Calculated properties

Compound	Symmetry	Case	Theory	Remark	Result
BiSc(BO3)2	R-3	N on O's site	r²SCAN with HSE06 band edges	-	number of unpaired electrons (q = +2) 1; number of unpaired electrons (q = +1) 0.00; number of unpaired electrons (q = 0) 1; number of unpaired electrons (q = -1) 0.00
Li4Ta3NbO12	R3	Li on Nb's site	r²SCAN with HSE06 band edges	further charges may be stable	number of unpaired electrons (q = +1) 1; number of unpaired electrons (q = 0) 0.00; number of unpaired electrons (q = -4) 0.00
Sc3GaO6	No. 148	point defect V_Sc	r²SCAN with HSE06 band edges	-	number of unpaired electrons (q = -2) 1; number of unpaired electrons (q = -3) 0.00
LaPdSbO6	No. 149	point defect Si_Sb	r²SCAN with HSE06 band edges	further charges may be stable	number of unpaired electrons (q = 0) 1; number of unpaired electrons (q = -1) 0.00
In3GaO6	No. 206	point defect V_In	r²SCAN with HSE06 band edges	-	number of unpaired electrons (q = +3) 0.00; number of unpaired electrons (q = +2) 1; number of unpaired electrons (q = +1) 0.00; number of unpaired electrons (q = 0) 1; number of unpaired electrons (q = -1) 0.00; number of unpaired electrons (q = -2) 1
gamma-Sr2GeSe4	-	point defect V_Ge	r²SCAN+rVV10 with HSE06 band edges	-	number of unpaired electrons (q = +2) 0.00; number of unpaired electrons (q = +1) 1; number of unpaired electrons (q = 0) 0.00; number of unpaired electrons (q = -3) 1; number of unpaired electrons (q = -4) 0.00
AgNb3O8	No. 72	point defect Cl_O, site 8j at 0.01 0.17 0	r²SCAN with HSE06 band edges	further charges may be stable	number of unpaired electrons (q = +1) 0.00; number of unpaired electrons (q = 0) 1
NaGaO2	No. 33	point defect V_Na	r²SCAN with HSE06 band edges	further charges may be stable	number of unpaired electrons (q = 0) 1; number of unpaired electrons (q = -1) 0.00
Na4CdU3N8	No. 166	point defect H_i	r²SCAN with HSE06 band edges	-	number of unpaired electrons (q = +1) 0.00; number of unpaired electrons (q = 0) 1; number of unpaired electrons (q = -1) 0.00
benitoite-type KMgP3O9	-	point defect K_Mg	r²SCAN with HSE06 band edges	further charges may be stable	number of unpaired electrons (q = 0) 1; number of unpaired electrons (q = -1) 0.00
AcCl3	No. 176	point defect Hf_Ac	r²SCAN+rVV10 with HSE06 band edges	further charges may be stable	number of unpaired electrons (q = +1) 0.00; number of unpaired electrons (q = 0) 1; number of unpaired electrons (q = -1) 2
Mg6ZrO8	No. 225	point defect Nb_Zr	r²SCAN with HSE06 band edges	The perfect crystal gains by a distortion that a defect or a carrier set off in another calculation, so it is probably unstable at 0 K, and these numbers are for the undistorted form	number of unpaired electrons (q = +1) 0.00; number of unpaired electrons (q = 0) 1; number of unpaired electrons (q = -1) 2
ordered chalcopyrite ZnSnP2	-	point defect Zn_Sn	r²SCAN with HSE06 band edges	further charges may be stable	number of unpaired electrons (q = -1) 1; number of unpaired electrons (q = -2) 0.00
Ba2CaAl2P4	C2/m	P vacancy, site 4i at 0.47 0 0.25	r²SCAN+rVV10 with HSE06 band edges	further charges may be stable	number of unpaired electrons (q = +2) 1; number of unpaired electrons (q = +1) 0.00
La2WO6	No. 31	point defect Cl_O, site 2a at 0 0.45 0.54	r²SCAN with HSE06 band edges	further charges may be stable	number of unpaired electrons (q = +1) 0.00; number of unpaired electrons (q = 0) 1
YScO3	No. 185	point defect Zr_Y, site 2a at 0 0 0	r²SCAN with HSE06 band edges	further charges may be stable	number of unpaired electrons (q = +1) 0.00; number of unpaired electrons (q = 0) 1
K2LiGaF6	No. 225	point defect Mg_Ga	r²SCAN with HSE06 band edges	further charges may be stable	number of unpaired electrons (q = 0) 1; number of unpaired electrons (q = -1) 0.00
C4H7ClN2Na2O4S	No. 74	point defect V_C, site 8h at 0 0.18 0.28	r²SCAN+rVV10 with HSE06 band edges	-	number of unpaired electrons (q = +1) 1; number of unpaired electrons (q = 0) 0.00; number of unpaired electrons (q = -1) 1; number of unpaired electrons (q = -2) 0.00
anatase TiO2	I41/amd	Fe on Ti's site	r²SCAN with HSE06 band edges	further charges may be stable	number of unpaired electrons (q = +1) 3; number of unpaired electrons (q = 0) 4; number of unpaired electrons (q = -1) 5; number of unpaired electrons (q = -2) 4
OI-HfO2	-	point defect C_O, site 8c at 0.13 0.71 0.37	r²SCAN with HSE06 band edges	-	number of unpaired electrons (q = +4) 0.00; number of unpaired electrons (q = +3) 1; number of unpaired electrons (q = +1) 1; number of unpaired electrons (q = 0) 0.00; number of unpaired electrons (q = -1) 1; number of unpaired electrons (q = -2) 0.00
2H-WS2	-	point defect Sb_W	r²SCAN+rVV10 with HSE06 band edges	-	number of unpaired electrons (q = 0) 1; number of unpaired electrons (q = -1) 0.00; number of unpaired electrons (q = -2) 1
ZrO2	P42/nmc	Si on Zr's site	r²SCAN with HSE06 band edges	-	number of unpaired electrons (q = +4) 0.00; number of unpaired electrons (q = +3) 1; number of unpaired electrons (q = +2) 0.00; number of unpaired electrons (q = 0) 0.00
PdSeO4	No. 15	point defect N_O, site 8f at 0.02 0.23 0.08	r²SCAN with HSE06 band edges	-	number of unpaired electrons (q = +1) 0.00; number of unpaired electrons (q = 0) 1; number of unpaired electrons (q = -1) 0.00
NaBa3TaO6	No. 167	point defect W_Ta	r²SCAN with HSE06 band edges	-	number of unpaired electrons (q = +1) 0.00; number of unpaired electrons (q = 0) 1; number of unpaired electrons (q = -1) 2; number of unpaired electrons (q = -2) 3
CaPdP2O7	No. 74	point defect Y_Ca	r²SCAN with HSE06 band edges	-	number of unpaired electrons (q = +1) 0.00; number of unpaired electrons (q = 0) 1
Sr7Zr(BO3)6	No. 148	point defect Nb_Zr	r²SCAN with HSE06 band edges	-	number of unpaired electrons (q = +1) 0.00; number of unpaired electrons (q = 0) 1; number of unpaired electrons (q = -1) 2; number of unpaired electrons (q = -2) 3
FeAsS	P21/c	N on S's site	r²SCAN with HSE06 band edges	further charges may be stable	number of unpaired electrons (q = +2) 3; number of unpaired electrons (q = +1) 2; number of unpaired electrons (q = 0) 1; number of unpaired electrons (q = -1) 0.00
Ag6Mo10O33	No. 2	point defect Sr_Ag, site 2i at 0.16 0.48 0.21	r²SCAN with HSE06 band edges	further charges may be stable	number of unpaired electrons (q = +1) 0.00; number of unpaired electrons (q = 0) 1
RbSmO2	R-3m	O vacancy	r²SCAN with HSE06 band edges	further charges may be stable	number of unpaired electrons (q = +2) 0.00; number of unpaired electrons (q = +1) 1; number of unpaired electrons (q = 0) 0.00
Cu2InGaTe2Se2	No. 5	point defect V_Te	r²SCAN+rVV10 with HSE06 band edges	further charges may be stable	number of unpaired electrons (q = +2) 0.00; number of unpaired electrons (q = -1) 1; number of unpaired electrons (q = -2) 0.00
10H-SiC	P3m1	V on Si's site, site 1c at 2/3 1/3 0.7	r²SCAN with HSE06 band edges	-	number of unpaired electrons (q = +1) 0.00; number of unpaired electrons (q = 0) 1; number of unpaired electrons (q = -1) 2
black P	-	point defect S_P	r²SCAN+rVV10 with HSE06 band edges	-	number of unpaired electrons (q = +1) 0.00; number of unpaired electrons (q = 0) 1; number of unpaired electrons (q = -1) 0.00